Simulation summary

near-interfacial V_O defect with one S atom added, a-SiO2 on a-InGaZnO4, at a depth of 0.3 Å in amorphous SiO2 from interface 1; TASK (remark: one site in one model; includes a wider rearrangement of the stack; its depth differs with its charge; the same calculation in HSE06 missed its lab check); E(+2/0) − EV, with EV of amorphous InGaZnO4 0.51 eV